| Compound | Space group | System | Method | Remark | Result |
|---|---|---|---|---|---|
| Tl2ClI | Amm2, orthorhombic | -4.5% uniaxial strain along [100], other dimensions held | PBEsol | - | mean distance to the nearest neighbour 3.077 Å; shortest distance from Cl to its first shell of neighbours 2.963 Å; longest distance from Cl to its first shell of neighbours 2.963 Å |
| Ge2S2TeSe | - | sheet, +1.6% biaxial strain in its plane | LDA | - | mean distance to the nearest neighbour 2.463 Å; height between the outermost atoms 3.245 Å; shortest distance from Ge to its first shell of neighbours 2.362 Å; longest distance from Ge to its first shell of neighbours 2.723 Å |
| Sn8S3Se3Te2 | Pm | on the lattice of Ge8S3Se3Te2 | rev-vdW-DF2 | - | mean distance to the nearest neighbour 2.706 Å; mean distance from the Sn site to its first shell of neighbours 2.744 Å |
| InAl3B2N6 | Cm | on the lattice of GaAl3B2N6 | rev-vdW-DF2 | - | mean distance to the nearest neighbour 1.642 Å; mean distance from the In site to its 4 nearest neighbours 2.114 Å |
| rhenium platinum antimonide (RePtSb) | F-43m, cubic | on the lattice of MnPtSb | PBEsol | - | mean distance to the nearest neighbour 2.659 Å; mean distance from the Re site to its 4 nearest neighbours 2.659 Å |
| intermetallic Fe4CoPt2Ni | Amm2, orthorhombic | +5.4% shear strain between [001] and [010] | PBEsol | - | mean distance to the nearest neighbour 2.468 Å; shortest distance from Co to its first shell of neighbours 2.393 Å; longest distance from Co to its first shell of neighbours 2.743 Å |
| VOBrI | - | 2D sheet | PBE | - | mean distance to the nearest neighbour 2.155 Å; height between the outermost atoms 3.825 Å; lattice constant b 7.598 Å; mean distance from the V site to its first shell of neighbours 1.654 Å |
| Ga5Al3As4Sb4 | Cm | +2% uniaxial strain along [100], other dimensions held | LDA | - | mean distance to the nearest neighbour 2.512 Å; shortest distance from Sb to its first shell of neighbours 2.570 Å; longest distance from Sb to its first shell of neighbours 2.683 Å |
| lead mercury oxide (PbHgO2) | Pmma, orthorhombic | on the lattice of PbCdO2 | PBE+D3(BJ) | - | mean distance to the nearest neighbour 2.333 Å; mean distance from the Hg site to its 5 nearest neighbours 2.483 Å |
| HfGeSi2O8 | I-4m2 | on the lattice of HfSnSi2O8 | PBE | - | mean distance to the nearest neighbour 1.734 Å; mean distance from the Ge site to its 8 nearest neighbours 2.182 Å |
| Ge2BiSbTe5 | R3m, rhombohedral | +4.5% shear strain between [11-20] and [0001] | rev-vdW-DF2 | - | mean distance to the nearest neighbour 2.965 Å; shortest distance from Te to its first shell of neighbours 2.835 Å; longest distance from Te to its first shell of neighbours 3.285 Å |
| Ga3Al3PAs5 | P3m1 | on the lattice of In3Al3PAs5 | LDA | - | mean distance to the nearest neighbour 2.503 Å; mean distance from the Ga site to its 4 nearest neighbours 2.520 Å |
| 3C-SiC | F-43m | +4.5% biaxial strain in the (001) plane, other dimensions held | PBEsol | - | mean distance to the nearest neighbour 1.945 Å; shortest distance from Si to its first shell of neighbours 1.945 Å; longest distance from Si to its first shell of neighbours 1.945 Å |
| intermetallic IrCo | P6_3/mmc, hexagonal | +3.6% biaxial strain in the (0001) plane, other dimensions held | PBE | not the ground state | mean distance to the nearest neighbour 2.635 Å; shortest distance from Ir to its first shell of neighbours 2.635 Å; longest distance from Ir to its first shell of neighbours 2.764 Å |
| Cd3Pb3Se2Te4 | P3m1, trigonal | on the lattice of Cd3Hg3Se2Te4 | PBE | - | mean distance to the nearest neighbour 2.825 Å; mean distance from the Pb site to its 4 nearest neighbours 3.006 Å |
| Pb3F5I | Cmc21 | +2.4% shear strain between [010] and [100] | r2SCAN | - | mean distance to the nearest neighbour 2.489 Å; shortest distance from Pb to its first shell of neighbours 2.312 Å; longest distance from Pb to its first shell of neighbours 2.994 Å |
| InSbTe3 | - | sheet | PBE | - | mean distance to the nearest neighbour 2.978 Å; height between the outermost atoms 7.250 Å; lattice constant a 4.318 Å; lattice constant b 7.339 Å; mean distance from the In site to its 6 nearest neighbours 3.035 Å |
| SnSi4Ge5 | R3m | -1.5% biaxial strain in the (10-10) plane, other dimensions held | PBEsol | - | mean distance to the nearest neighbour 2.387 Å; shortest distance from Sn to its first shell of neighbours 2.522 Å; longest distance from Sn to its first shell of neighbours 2.598 Å |
| Sb4S3Se3 | Pmc21 | +3.6% uniaxial strain along [001], other dimensions held | PBE+D3(BJ) | - | mean distance to the nearest neighbour 2.620 Å; shortest distance from S to its first shell of neighbours 2.576 Å; longest distance from S to its first shell of neighbours 2.686 Å |
| barium aluminum hafnium oxide (BaAl2HfO6) | I-42m, tetragonal | on the lattice of SrAl2HfO6 | PBEsol | - | mean distance to the nearest neighbour 1.978 Å; mean distance from the Ba site to its 20 nearest neighbours 2.867 Å |
| titanium oxide (TiO2) | Pca2_1, orthorhombic | on the lattice of HfO2 | PBEsol | doubtful | mean distance to the nearest neighbour 1.869 Å |
| HfPtSe4 | P-3m1 | -2.25% biaxial strain in the (0001) plane, other dimensions held | rev-vdW-DF2 | - | mean distance to the nearest neighbour 2.583 Å; shortest distance from Pt to its first shell of neighbours 2.508 Å; longest distance from Pt to its first shell of neighbours 2.508 Å |
| SrZrO3 | I4/mcm | on the lattice of BaZrO3 | PBE | - | mean distance to the nearest neighbour 2.254 Å; mean distance from the Sr site to its 12 nearest neighbours 3.005 Å |
| BaAuInAs2 | P3m1 | +3% uniaxial strain along [0001], other dimensions held | PBEsol | - | mean distance to the nearest neighbour 2.786 Å; shortest distance from As to its first shell of neighbours 2.571 Å; longest distance from As to its first shell of neighbours 2.774 Å |
| copper thallium selenide (Cu2TlSe2) | I4/mmm, tetragonal | on the lattice of Cu2TlTe2 | r2SCAN | - | mean distance to the nearest neighbour 2.736 Å; mean distance from the Se site to its 4 nearest neighbours 2.490 Å |
| ruthenium vanadium tungsten oxide (RuV2WO10) | Pmn2_1, orthorhombic | +3% biaxial strain in the (001) plane, other dimensions held | r2SCAN | - | mean distance to the nearest neighbour 1.755 Å; shortest distance from Ru to its first shell of neighbours 1.747 Å; longest distance from Ru to its first shell of neighbours 1.858 Å |
| cesium niobium oxide (CsNbO3) | Amm2, orthorhombic | - | r2SCAN | doubtful | mean distance to the nearest neighbour 2.074 Å |
| scandium niobium oxide (ScNbO4) | P-4m2, tetragonal | on the lattice of YNbO4 | PBEsol | - | mean distance to the nearest neighbour 2.021 Å; mean distance from the Sc site to its 4 nearest neighbours 2.066 Å |
| tin lead germanide (Sn4PbGe3) | Pm, monoclinic | +1.5% shear strain between [010] and [001] | PBEsol | - | mean distance to the nearest neighbour 2.620 Å; shortest distance from Ge to its first shell of neighbours 2.483 Å; longest distance from Ge to its first shell of neighbours 2.704 Å |
| vanadium tin sulfide (VSnS4) | - | 2D sheet, on the lattice of VSnSe4 | PBEsol | - | mean distance to the nearest neighbour 2.428 Å; height between the outermost atoms 2.737 Å; mean distance from the S site to its 3 nearest neighbours 2.501 Å |
| tungsten hafnium sulfide (WHfS4) | - | 2D sheet, on the lattice of WMoS4 | PBEsol | - | mean distance to the nearest neighbour 2.408 Å; height between the outermost atoms 3.339 Å; mean distance from the Hf site to its 6 nearest neighbours 2.473 Å |
| TaNbC2 | P4/mmm | +2% biaxial strain in the (110) plane, other dimensions held | PBEsol | - | mean distance to the nearest neighbour 2.226 Å; shortest distance from C to its first shell of neighbours 2.226 Å; longest distance from C to its first shell of neighbours 2.270 Å |